DFT results

HSE06 run on monoclinic Hf6RuMo11O48 (Cm) finished: calculated lowest direct bandgap = 3.39 eV
HSE06 run on scheelite zirconium orthogermanate finished: calculated lowest direct bandgap = 5.93 eV, calculated electronic band gap Eg with SOC included = 5.78 eV
HSE06 run on triclinic Sr2Sc2(B2O5)(BO3)2 (P-1) finished: calculated lowest direct bandgap = 6.51 eV, calculated electronic band gap Eg with SOC included = 6.47 eV
HSE06 run on tetragonal Cu8Au(BC4N4)7(CN)4 (P-42m) finished: calculated lowest direct bandgap = 2.92 eV
r²SCAN+U run on tetragonal Li4NpO5 (I4/m) finished: calculated lowest direct bandgap = 2.89 eV
HSEsol run on Sn3WO6 (C2/c) finished: calculated lowest direct bandgap = 2.67 eV, calculated electronic band gap Eg with SOC included = 2.65 eV, crystal density = 6.47 g cm⁻³, energy relative to the most stable decomposition products = 49 meV/atom
HSE06 run on pyrochlore yttrium digermanate (Fd-3m) finished: calculated lowest direct bandgap = 5.25 eV, calculated electronic band gap Eg with SOC included = 5.14 eV
HSE06 run on monoclinic Sc2Ti3O9 (C2/m) finished: calculated lowest direct bandgap = 3.12 eV
HSE06 run on wolframite-type MnMoO4 (P2/c) finished: calculated lowest direct bandgap = 2.25 eV, calculated electronic band gap Eg with SOC included = 2.15 eV
HSE06 run on tetragonal Dy2Mo3O12 (P-42_1m) (remark: 4f levels left out) finished: calculated lowest direct bandgap = 5.17 eV
HSE06 run on trigonal Na2Zn2Mo2O9 (P-3c1) finished: calculated lowest direct bandgap = 3.79 eV, calculated electronic band gap Eg with SOC included = 3.78 eV, crystal density = 4.75 g cm⁻³, energy relative to the most stable decomposition products = 42 meV/atom
HSE06 run on rhombohedral Tl2SbAsO6 (R3) finished: calculated lowest direct bandgap = 3.37 eV